DFT results

Q: What does DFT (LDA) give for Pca2₁ Hf0.75Zr0.25O2 with 12.5% Y on cation sites, compensated by vacancies on 3.12% of O sites (0 GPa, one Hf21Zr7Y4O62 quasirandom supercell, spatially uniform +P to −P switching, cross-plane oxygen motion through Pbcm) (remark: not checked against measurements)?
A: The polarisation switching barrier is 171.7 meV per formula unit, the energy of the polarization-reversed state with respect to the starting state, for a fixed dopant arrangement is 18.7 meV per formula unit and the Ps along c (ΔP/2) is 71.6 μC/cm2.

Q: What does DFT-PBEsol give for Pca2₁ HfO2 with 6.25% Lu on cation sites, compensated by vacancies on 1.56% of O sites ((001) film with εxx = εyy = -2% in the film plane, one Hf30Lu2O63 SQS supercell, homogeneous reversal, former spacer layers carrying the polarization afterwards and former polar layers acting as spacers) (remark: not checked against measurements)?
A: The polarisation switching barrier is 65.7 meV per formula unit, the energy of the polarization-reversed state with respect to the starting state, for a fixed dopant arrangement is 19.6 meV per formula unit and the Ps along c (ΔP/2) is 55.4 μC/cm2.

Q: What does DFT-r2SCAN give for Pca2₁ HfO2 with 12.5% Y on cation sites, compensated by vacancies on 3.12% of O sites ((001) film, -2% biaxial strain, one Hf28Y4O62 SQS, lowest-barrier unconstrained switching path found, 32 f.u.) (remark: not checked against measurements)?
A: The polarisation switching barrier is 39.6 meV per formula unit.

Task: estimate the DFT-r2SCAN result for wurtzite AlN with Zn on 8.33% of the cation sites and Zr on 8.33% of the cation sites ((0001) film at -1% biaxial strain, one quasi-random Al40Zn4Zr4N48 cell, lowest unconstrained path found for polarization reversal in 48 formula units) (remark: not checked against measurements).
Answer: polarisation switching barrier 83.3 meV per formula unit

Q: What does DFT (LDA) give for Sc/W co-substituted Pca2₁ Hf0.5Zr0.5O2 (Sc on 6.25% of cation sites, W on 3.12% of cation sites) (0 GPa, one Zr15Hf14Sc2WO64 quasirandom supercell, spatially uniform +P to −P switching, cross-plane oxygen motion through Pbcm) (remark: not checked against measurements)?
A: The polarisation switching barrier is 147.3 meV per formula unit, the energy of the polarization-reversed state with respect to the starting state, for a fixed dopant arrangement is 1.7 meV per formula unit and the Ps along c (ΔP/2) is 67.3 μC/cm2.

Q: What does DFT-PBEsol give for gadolinium-doped wurtzite GaN (33.3% of cation sites) (+3% biaxially strained (0001) film, disorder represented by a single Ga32Gd16N48 SQS, concerted polarization flip through the flat-layered hexagonal structure) (remark: not checked against measurements)?
A: The polarisation switching barrier is 226.9 meV per formula unit and the energy of the polarization-reversed state with respect to the starting state, for a fixed dopant arrangement is -0.3 meV per formula unit.

Q: What does r2SCAN+rVV10 give for yttrium-doped wurtzite ZnO (12.5% of the cation sites) with 6.25% compensating cation vacancies (stress-free, single Zn39Y6O48 special quasirandom structure, lowest-barrier path found without constraints for polarization reversal in 48 formula units) (remark: not checked against measurements)?
A: The polarisation switching barrier is 63.7 meV per formula unit.

Task: estimate the DFT-PBEsol result for Pca2₁ HfO2 with 6.25% Ba on cation sites, compensated by vacancies on 3.12% of O sites (biaxially strained (0%) (001) film, single Hf30Ba2O62 SQS, coherent polarization reversal, O-crossing path through Pbcm (cation planes traversed)) (remark: not checked against measurements).
Answer: polarisation switching barrier 140.0 meV per formula unit, energy of the polarization-reversed state with respect to the starting state, for a fixed dopant arrangement 0.0 meV per formula unit and Ps along c (ΔP/2) 61.6 μC/cm2